Computed values

| compound | symmetry | method | maximum dynamically screened moment of a d shell in the paramagnetic state [μ_B] | maximum short-time (τ = 0) d-shell moment [μ_B] | quasiparticle mass enhancement |
|---|---|---|---|---|---|
| KNi2Te2 | Fmmm | PBEsol+DMFT | 0.216 | 1.010 | 1.694 |